Relaxed structures from a DFT study of one F atom on free-standing pristine monolayer 1H-MoS2

They can include metastable forms, forms that only their symmetry keeps from distorting, and reference structures, such as a clean host or a free molecule. Many lattices were held, and may come from another functional. Learned potentials proposed many of the starting structures, and made any amorphous part.

A sheet (1 F, 27 Mo and 54 S atoms, net moment 1 μB), relaxed in r2SCAN+rVV10:
82
Lattice="14.2902 8.2505 0 -14.2902 8.2505 0 0 0 17" pbc="T T F"
S -3.178 3.659 6.109
S -0.001 3.656 6.11
S 3.176 3.66 6.108
S -7.943 6.408 6.115
S -4.767 6.408 6.11
S -1.589 6.408 6.107
S 1.588 6.408 6.107
S 4.765 6.409 6.11
S 7.941 6.409 6.114
S -12.705 9.158 6.115
S -9.528 9.155 6.114
S -6.353 9.158 6.111
S -3.179 9.157 6.109
S -0.001 9.158 6.108
S 3.177 9.157 6.109
S 6.351 9.159 6.112
S 9.526 9.155 6.115
S 12.703 9.158 6.115
S -7.937 11.908 6.111
S -4.762 11.91 6.115
S -1.59 11.906 6.111
S 1.589 11.906 6.111
S 4.76 11.91 6.115
S 7.935 11.908 6.112
S -3.174 14.659 6.122
S -0.001 14.663 6.122
S 3.173 14.659 6.122
Mo -0.001 1.827 7.673
Mo -4.766 4.575 7.669
Mo -1.589 4.575 7.668
Mo 1.588 4.576 7.668
Mo 4.764 4.575 7.669
Mo -12.703 7.333 7.687
Mo -9.528 7.324 7.678
Mo -6.353 7.325 7.671
Mo -3.177 7.323 7.668
Mo -0.001 7.324 7.667
Mo 3.176 7.324 7.668
Mo 6.351 7.325 7.671
Mo 9.526 7.324 7.678
Mo 12.701 7.333 7.687
Mo -11.115 10.08 7.67
Mo -7.94 10.075 7.671
Mo -4.764 10.074 7.671
Mo -1.591 10.069 7.669
Mo 1.589 10.069 7.669
Mo 4.763 10.074 7.671
Mo 7.938 10.075 7.672
Mo 11.113 10.08 7.671
Mo -6.352 12.825 7.673
Mo -3.174 12.824 7.678
Mo -0.001 12.814 7.667
Mo 3.173 12.825 7.678
Mo 6.35 12.825 7.673
S -1.596 0.924 9.235
S 1.594 0.924 9.235
S -3.177 3.663 9.229
S -0.001 3.662 9.23
S 3.176 3.663 9.229
S -7.937 6.408 9.234
S -4.764 6.408 9.229
S -1.588 6.408 9.227
S 1.587 6.408 9.227
S 4.763 6.408 9.229
S 7.935 6.407 9.234
S -9.528 9.162 9.232
S -6.352 9.158 9.231
S -3.178 9.154 9.229
S -0.001 9.154 9.227
S 3.176 9.154 9.229
S 6.35 9.158 9.231
S 9.526 9.162 9.233
S -7.94 11.908 9.23
S -4.766 11.905 9.233
S -1.593 11.897 9.233
S 1.591 11.897 9.233
S 4.763 11.906 9.233
S 7.938 11.909 9.231
S -3.183 14.655 9.242
S -0.001 14.689 9.216
S 3.181 14.655 9.242
F 0 15.406 10.893

A sheet (1 F, 27 Mo and 54 S atoms, net moment 1 μB), relaxed in r2SCAN+rVV10:
82
Lattice="14.2902 8.2505 0 -14.2902 8.2505 0 0 0 17" pbc="T T F"
S -3.178 3.651 6.073
S -0.001 3.652 6.071
S 3.176 3.651 6.073
S -7.939 6.401 6.069
S -4.764 6.401 6.073
S -1.59 6.4 6.076
S 1.588 6.401 6.075
S 4.763 6.401 6.072
S 7.938 6.401 6.069
S -0.001 9.148 6.072
S -12.701 9.152 6.071
S -9.528 9.151 6.072
S -6.352 9.151 6.071
S -3.177 9.151 6.072
S 3.175 9.15 6.071
S 6.351 9.151 6.07
S 9.526 9.151 6.071
S 12.699 9.151 6.07
S -7.938 11.901 6.07
S -4.764 11.9 6.069
S -1.589 11.9 6.068
S 1.587 11.9 6.068
S 4.763 11.9 6.069
S 7.937 11.901 6.07
S -3.178 14.651 6.068
S 0 14.653 6.069
S 3.176 14.651 6.069
Mo -0.001 1.813 7.633
Mo -4.77 4.567 7.631
Mo -1.595 4.568 7.636
Mo 1.593 4.569 7.635
Mo 4.768 4.567 7.631
Mo -9.527 7.317 7.629
Mo -6.353 7.318 7.63
Mo -3.178 7.32 7.633
Mo -0.001 7.317 7.635
Mo 3.177 7.321 7.633
Mo 6.352 7.318 7.63
Mo 9.526 7.317 7.629
Mo -11.115 10.068 7.632
Mo -7.939 10.068 7.63
Mo -4.764 10.068 7.63
Mo -1.589 10.068 7.63
Mo 1.587 10.068 7.63
Mo 4.763 10.068 7.629
Mo 7.938 10.068 7.629
Mo 11.113 10.067 7.632
Mo -6.351 12.818 7.629
Mo -3.176 12.817 7.628
Mo -0.001 12.817 7.627
Mo 3.175 12.817 7.627
Mo 6.35 12.818 7.629
Mo -1.591 15.567 7.629
Mo 1.589 15.567 7.629
S -3.189 3.648 9.196
S -0.001 3.634 9.151
S 3.188 3.649 9.195
S -7.94 6.4 9.189
S -4.767 6.401 9.191
S -1.591 6.41 9.197
S 1.59 6.41 9.197
S 4.766 6.402 9.191
S 7.939 6.401 9.189
S -12.701 9.146 9.192
S -9.526 9.149 9.19
S 9.525 9.15 9.19
S 12.699 9.145 9.192
S -6.352 9.151 9.19
S -3.177 9.154 9.191
S -0.001 9.153 9.191
S 3.176 9.154 9.19
S 6.351 9.151 9.189
S -7.935 11.9 9.191
S -4.763 11.902 9.188
S -1.588 11.902 9.188
S 1.587 11.902 9.187
S 4.762 11.901 9.187
S 7.934 11.9 9.19
S 3.176 14.649 9.188
S -3.177 14.65 9.188
S -0.001 14.65 9.187
F -0.03 3.158 10.932

A sheet (1 F, 27 Mo and 54 S atoms, net moment 1 μB), relaxed in r2SCAN+rVV10:
82
Lattice="14.2902 8.2505 0 -14.2902 8.2505 0 0 0 17" pbc="T T F"
S -1.696 0.979 6.927
S 1.694 0.979 6.927
S -6.35 3.666 6.94
S -3.191 3.697 6.942
S 3.189 3.697 6.941
S 6.348 3.666 6.939
S -0.001 3.755 6.906
S -11.039 6.373 6.906
S -7.915 6.408 6.938
S -4.763 6.425 6.936
S -1.594 6.442 6.939
S 1.591 6.443 6.938
S 4.761 6.425 6.935
S 7.913 6.408 6.938
S 11.037 6.373 6.905
S -9.494 9.164 6.941
S -6.346 9.161 6.935
S -3.184 9.164 6.935
S -0.001 9.169 6.939
S 3.182 9.164 6.935
S 6.344 9.163 6.935
S 9.493 9.165 6.942
S -4.784 11.9 6.938
S -1.608 11.89 6.941
S 1.606 11.89 6.941
S 4.782 11.9 6.938
S -0.001 14.543 6.927
F -0.001 0 8.5
Mo -3.24 1.87 8.5
Mo 3.238 1.87 8.5
Mo -0.001 2.024 8.5
Mo -7.928 4.576 8.501
Mo -4.771 4.602 8.501
Mo -1.586 4.62 8.501
Mo 1.583 4.621 8.5
Mo 4.769 4.602 8.5
Mo 7.926 4.577 8.5
Mo -12.538 7.238 8.5
Mo 12.536 7.238 8.5
Mo -9.498 7.312 8.5
Mo -6.341 7.335 8.501
Mo -3.183 7.342 8.501
Mo -0.001 7.347 8.5
Mo 3.181 7.343 8.5
Mo 6.339 7.335 8.5
Mo 9.495 7.312 8.5
Mo -7.921 10.081 8.5
Mo -4.768 10.074 8.5
Mo -1.601 10.069 8.5
Mo 1.599 10.069 8.5
Mo 4.767 10.074 8.5
Mo 7.919 10.081 8.5
Mo -3.21 12.819 8.5
Mo -0.001 12.76 8.5
Mo 3.208 12.818 8.5
S -1.696 0.978 10.073
S 1.694 0.979 10.073
S -6.351 3.666 10.062
S -3.19 3.696 10.06
S 3.189 3.697 10.059
S 6.348 3.666 10.061
S -0.001 3.755 10.095
S -11.04 6.373 10.095
S -7.916 6.408 10.063
S -4.763 6.425 10.066
S -1.593 6.443 10.063
S 1.592 6.443 10.063
S 4.761 6.425 10.065
S 7.913 6.408 10.062
S 11.037 6.373 10.094
S -9.495 9.165 10.059
S -6.346 9.162 10.066
S -3.184 9.164 10.065
S -0.001 9.17 10.061
S 3.182 9.164 10.065
S 6.344 9.162 10.065
S 9.493 9.164 10.059
S -4.784 11.9 10.062
S -1.608 11.89 10.059
S 1.606 11.89 10.059
S 4.782 11.9 10.063
S -0.001 14.543 10.072

A sheet (1 F, 27 Mo and 54 S atoms, net moment 1 μB), relaxed in r2SCAN+rVV10:
82
Lattice="14.2902 8.2505 0 -14.2902 8.2505 0 0 0 17" pbc="T T F"
S 0.029 9.175 6.046
S -1.608 11.913 6.013
S 1.658 11.904 5.984
S 0.021 14.699 6.045
S -1.587 0.942 6.069
S 1.623 0.939 6.071
S -6.338 3.699 6.095
S -3.166 3.698 6.087
S 0.018 3.696 6.076
S 3.201 3.696 6.089
S 6.37 3.698 6.094
S -4.761 6.442 6.09
S -1.577 6.441 6.076
S 1.615 6.438 6.076
S 4.793 6.445 6.091
S -11.108 6.482 6.077
S -7.933 6.455 6.097
S 7.967 6.455 6.096
S 11.141 6.497 6.063
S -9.507 9.201 6.097
S -6.342 9.197 6.091
S -3.186 9.174 6.055
S 3.211 9.181 6.068
S 6.375 9.197 6.091
S 9.54 9.205 6.095
S -4.764 11.95 6.064
S 4.791 11.951 6.076
Mo 0.05 12.8 7.469
Mo -3.157 1.868 7.649
Mo 0.018 1.851 7.623
Mo -1.572 4.61 7.639
Mo 1.607 4.61 7.64
Mo 7.963 4.614 7.647
Mo -12.709 7.376 7.622
Mo -3.166 7.362 7.637
Mo 0.022 7.36 7.625
Mo 3.197 7.361 7.641
Mo 12.738 7.373 7.615
Mo -4.74 10.118 7.633
Mo -1.579 10.083 7.59
Mo 1.613 10.112 7.601
Mo 4.778 10.116 7.638
Mo -3.165 12.896 7.595
Mo 3.18 12.874 7.609
Mo 3.192 1.866 7.652
Mo -7.929 4.618 7.65
Mo -4.75 4.614 7.652
Mo 4.785 4.614 7.653
Mo -9.525 7.369 7.657
Mo -6.341 7.367 7.653
Mo 6.376 7.367 7.653
Mo 9.562 7.373 7.654
Mo -7.921 10.118 7.656
Mo 7.954 10.118 7.656
F 0.011 14.936 8.924
S -1.522 11.978 9.094
S 1.561 11.986 9.134
S -1.56 0.931 9.187
S 1.592 0.934 9.192
S -6.341 3.702 9.213
S -3.154 3.701 9.207
S 0.017 3.683 9.192
S 3.19 3.701 9.208
S 6.376 3.701 9.213
S -11.149 6.44 9.187
S -1.567 6.45 9.192
S 1.602 6.448 9.195
S 7.97 6.449 9.21
S -7.934 6.45 9.213
S -4.747 6.451 9.208
S 4.782 6.452 9.209
S -9.513 9.201 9.216
S -6.322 9.206 9.207
S -3.144 9.205 9.185
S 0.015 9.207 9.164
S 3.179 9.207 9.189
S 6.36 9.203 9.21
S 9.549 9.204 9.214
S -4.715 11.963 9.185
S 4.754 11.957 9.189
S -3.11 14.692 9.186
S -1.495 11.967 11.015

A sheet (1 F, 27 Mo and 54 S atoms, net moment 1 μB), relaxed in r2SCAN+rVV10:
82
Lattice="14.2902 8.2505 0 -14.2902 8.2505 0 0 0 17" pbc="T T F"
S -6.382 3.683 6.346
S -3.2 3.69 6.324
S -0.006 3.684 6.325
S 3.18 3.685 6.336
S -4.797 6.438 6.326
S -1.602 6.433 6.317
S 1.592 6.434 6.329
S 4.776 6.437 6.345
S -6.365 9.195 6.345
S -3.197 9.185 6.331
S -0.01 9.178 6.347
S 6.363 3.692 6.351
S -7.981 6.442 6.362
S 7.959 6.445 6.373
S -11.176 6.46 6.424
S 11.15 6.461 6.416
S -12.705 9.159 6.376
S -9.54 9.182 6.364
S 3.169 9.179 6.356
S 6.335 9.189 6.362
S 9.511 9.176 6.365
S 12.676 9.174 6.362
S 4.73 11.946 6.382
S -4.739 11.961 6.378
S -1.551 11.954 6.438
S 1.558 11.925 6.47
S -0.011 14.596 6.582
Mo -3.2 1.882 7.909
Mo -0.014 1.87 7.904
Mo 3.173 1.874 7.918
Mo -7.951 4.607 7.92
Mo -4.785 4.609 7.888
Mo -1.605 4.605 7.878
Mo 1.584 4.603 7.886
Mo 4.766 4.605 7.901
Mo 7.94 4.607 7.924
Mo -3.199 7.341 7.88
Mo -0.012 7.332 7.886
Mo 3.18 7.338 7.904
Mo -9.548 7.363 7.945
Mo -6.372 7.357 7.901
Mo 6.352 7.353 7.918
Mo 1.592 10.042 7.937
Mo -7.945 10.109 7.911
Mo -4.774 10.099 7.907
Mo -1.62 10.056 7.913
Mo 4.752 10.099 7.931
Mo 7.925 10.107 7.915
Mo -12.729 7.412 8.001
Mo 9.534 7.36 7.951
Mo 12.692 7.432 7.985
Mo -3.173 12.86 7.971
Mo 3.176 12.863 7.984
Mo 0.027 12.734 8.114
S -0.014 3.708 9.448
S -4.78 6.436 9.449
S -1.608 6.426 9.439
S 1.577 6.423 9.449
F -0.06 15.311 9.35
S -1.625 1.031 9.49
S 1.589 1.017 9.497
S -6.353 3.695 9.467
S -3.195 3.72 9.451
S 3.171 3.712 9.462
S 6.344 3.69 9.472
S -7.942 6.443 9.481
S 4.763 6.427 9.468
S 7.932 6.438 9.49
S -11.138 6.463 9.525
S 11.133 6.45 9.527
S -3.21 9.144 9.463
S -0.024 9.127 9.472
S 3.191 9.14 9.492
S -9.53 9.211 9.484
S -6.361 9.185 9.466
S 6.346 9.184 9.48
S 9.514 9.212 9.484
S -1.676 11.813 9.51
S -4.785 11.922 9.492
S 4.795 11.928 9.503
S 1.725 11.859 9.65
S 0.581 13.203 10.683

A sheet (1 F, 27 Mo and 54 S atoms, net moment 1 μB), relaxed in r2SCAN+rVV10:
82
Lattice="14.2902 8.2505 0 -14.2902 8.2505 0 0 0 17" pbc="T T F"
F 0.044 15.409 6.1
S -1.594 0.948 7.767
S 1.596 0.948 7.772
S -6.352 3.68 7.774
S -3.178 3.686 7.776
S -0.001 3.684 7.776
S 3.175 3.684 7.779
S 6.348 3.679 7.776
S -11.109 6.428 7.764
S -7.938 6.43 7.774
S -4.766 6.43 7.778
S -1.59 6.43 7.778
S 1.587 6.429 7.779
S 4.761 6.428 7.778
S 7.933 6.428 7.771
S 11.107 6.426 7.759
S -9.528 9.184 7.776
S -6.354 9.179 7.776
S -3.18 9.174 7.775
S -0.001 9.174 7.776
S 3.176 9.174 7.776
S 6.349 9.179 7.774
S 9.525 9.184 7.77
S -4.768 11.926 7.77
S -1.593 11.918 7.768
S 1.592 11.918 7.77
S 4.763 11.928 7.772
S 0.004 14.71 7.789
Mo -0.001 1.849 9.332
Mo -3.178 1.851 9.332
Mo 3.176 1.852 9.338
Mo -7.941 4.596 9.333
Mo -4.767 4.597 9.337
Mo -1.59 4.598 9.337
Mo 1.587 4.598 9.339
Mo 4.763 4.597 9.339
Mo 7.938 4.596 9.332
Mo -9.529 7.346 9.33
Mo -6.354 7.347 9.336
Mo -3.178 7.345 9.338
Mo -0.002 7.345 9.338
Mo 3.175 7.345 9.339
Mo 6.35 7.347 9.334
Mo 9.526 7.345 9.325
Mo -12.702 7.355 9.319
Mo 12.702 7.355 9.313
Mo -7.94 10.096 9.336
Mo -4.765 10.095 9.334
Mo -1.592 10.091 9.334
Mo 1.589 10.091 9.335
Mo 4.762 10.096 9.334
Mo 7.937 10.097 9.333
Mo -3.175 12.846 9.324
Mo -0.001 12.835 9.335
Mo 3.173 12.846 9.327
S -1.588 0.927 10.888
S 1.584 0.929 10.892
S -6.355 3.678 10.894
S -3.179 3.68 10.896
S -0.002 3.678 10.896
S 3.175 3.682 10.9
S 6.353 3.68 10.896
S -11.119 6.429 10.885
S -7.943 6.429 10.892
S -4.767 6.429 10.897
S -1.59 6.429 10.898
S 1.586 6.43 10.899
S 4.765 6.431 10.898
S 7.942 6.43 10.889
S 11.117 6.43 10.879
S -9.528 9.177 10.894
S -6.352 9.18 10.895
S -3.179 9.179 10.895
S -0.002 9.18 10.895
S 3.176 9.179 10.896
S 6.35 9.18 10.894
S 9.526 9.177 10.889
S -4.761 11.932 10.889
S -1.591 11.929 10.89
S 1.587 11.929 10.892
S 4.759 11.932 10.89
S -0.002 14.684 10.88
